Calculated properties

With DFT (r2SCAN), we obtain for Ho$_4$BS$_3$ [No. 65] a bulk modulus of 96 GPa.